When a shorted capacitor of polar (Pca21) Hf0.5Zr0.5O2 (001) between Mo(110) electrodes (8 cation planes thick, ordered alloy, bcc Mo strained to fit the film, abrupt single-domain model, polarization counted from cubic fluorite, with 1/6 O removed for each outermost cation at its top interface) is calculated with r2SCAN+rVV10 (remark: not checked against measurements; such voltages were far off in lab checks, mostly with the wrong sign), the built-in voltage (top electron barrier minus bottom, at zero displacement field) is 0.08 V.

When a C self-interstitial neighboring B on a lattice site (C_i–B_C) in diamond (C) (charge 0, C1 but nearly Cs symmetry, atom: the defect's B, with 5 C as neighbours) is calculated with r²SCAN, the on-site force constant (stiffest axis, with all other atoms held) is 37.1 eV/Å², the on-site force constant (middle axis, with all other atoms held) is 35.7 eV/Å² and the on-site force constant (softest axis, with all other atoms held) is 31.3 eV/Å².

When the band of the bend of OH bonded to two Zn (mixed with the bend of OH bonded to Ga; the higher in wavenumber of 2 such; one mode per cell) at the reacting site after the step O-H* + AlMe3 → O-AlMe2* + CH4 on InGaZnO4 (amorphous, surface OH: 6.9 nm⁻²) (1.2 nm² cell) is calculated with GGA-PBEsol (remark: not checked against measurements; one small patch, and a learned potential made the glass; the product may have lower forms; rough, from few k-points), the infrared intensity (per cell, summed over both in-plane directions) is 57 km/mol.

When Si-site Mg neighboring Si-site Mg (Mg_Si–Mg_Si) in 4H-SiC in P63mc, no. 186 (4H polytype, charge -1, spin 3/2, on the hexagonal site of Si and the quasi-cubic site of Si, about C1 symmetry, nucleus: C with 3 Si at 1.85 to 1.87 Å and 1 Mg at 2.17 Å, 3.52 Å from the atom with the most spin) is calculated with PBEsol on HSE06 geometries, the isotropic ¹³C hyperfine coupling a is 7.55 MHz, the axial ¹³C hyperfine coupling b (A∥ = a + 2b) is 10.6 MHz and the net spin on the atom (in its Voronoi cell) is 0.343 electrons.

We ran r²SCAN on an O atom (bonded to 2 In and 1 Ga; 2.74 Å from the defect) at interstitial H (charge -1; as a hydroxyl; nearest metals Ga at 2.4 Å, Ga at 2.5 Å, In at 2.6 Å, In at 2.9 Å and Ga at 3.3 Å) in amorphous In-Ga-Zn oxide (In:Ga:Zn = 3:2:1) (remark: such values missed their lab check; a learned potential made the glass; metals trap two of the electrons, and in HSE06 such forms are almost never as stable as charge +1) and found that its quadrupole coupling C_Q of ¹⁷O is 5.48 MHz and its field-gradient asymmetry η is 0.44.

We ran rev-vdW-DF2 on BH3* dissociation to BH2* + H* on I/Mo(321) with 6.3 I atoms/nm² (1.11 nm² cell) and found that its B-H distance in the transition state (breaking bond) is 1.70 Å, its magnitude of the transition state's imaginary frequency (rigid slab) is 461 cm-1, its net Bader charge on the adsorbate in the transition state is -0.91 e and its zero-point correction to the forward barrier is -0.06 eV.

When an O atom (bonded to 2 In and 1 Ga; 3.70 Å from the defect) at interstitial H (charge -1; as H on metal; nearest metals Zn at 1.6 Å, Ga at 1.8 Å, Ga at 2.6 Å, Ga at 3.2 Å and In at 3.2 Å) in amorphous In-Ga-Zn-O (In:Ga:Zn = 1:2:1) is calculated with HSE06 on r2SCAN geometries (remark: such values missed their lab check; a learned potential made the glass; usually not the lowest form at this charge; includes a lasting rearrangement of the glass), the quadrupole coupling C_Q of ¹⁷O is 5.42 MHz.

We ran r²SCAN on P42/nmc tetragonal HfO2, Sc on 12.5% of cation sites, compensating O vacancies on 3.12% of O sites (clamped to the polar phase's (001) plane at 0% biaxial strain, in its own lowest orientation, one quasi-random Hf28Sc4O62 cell) (remark: not checked against measurements; the tetragonal cell is distorted, and is tetragonal only on average) and found that its mean optical permittivity is 4.63.

We ran B2GP-PLYP-D3(BJ)//ωB97X-D3(BJ) on gas-phase e⁻ + LaCl3(C5H5N) → LaCl2(C5H5N) + Cl⁺ + 2 e⁻ (py: pyridine) (remark: not checked against measurements) and found that its thermochemical threshold energy at 0 K is 17.98 eV.

When a Xe atom (bonded to 2 F) of intact adsorbed XeF2 on clean (001)-oriented monoclinic HfO2 surface (coverage 0.95 per nm²) is calculated with r2SCAN ΔSCF on r2SCAN+rVV10 geometries (remark: not checked against measurements; the surface is metastable, as it has a lower form; at best metastable, as a reacted form is lower; less sure, as electrons probably drifted into a level that the hole pulls down), the core-level Xe 3d5/2 binding-energy shift (relative to Xe bonded to 2 F in gaseous XeF2) is -1.61 eV and the final-state (screening) part of the Xe 3d5/2 shift (relative to Xe bonded to 2 F in gaseous XeF2) is -2.40 eV.

We ran r²SCAN on a B interstitial defect (B_i) in TiAlN2 (titanium aluminum nitride) in I41/amd, no. 141 (most stable site, B next to 3 N and 1 Al) (remark: rough, from a coarse k-mesh) and found that its relaxation volume is 10.2 Å³.

When the ligand-exchange pathway from Mo(CH2CHCH2)4 + AlH3 to MoH(CH2CHCH2)3 + AlH2(CH2CHCH2) in the gas phase is calculated with ωB97X-D3(BJ), the Mo-C distance (reacting bond in the first reactant) is 2.29 Å, the Mo-C Mayer bond order (reacting bond in the first reactant) is 1.93, the Hirshfeld charge on the Mo in the first reactant is 0.48 e, the Al-H distance (reacting bond in the second reactant) is 1.59 Å, the Al-H Mayer bond order (reacting bond in the second reactant) is 0.95 and the Hirshfeld charge on the Al in the second reactant is 0.49 e.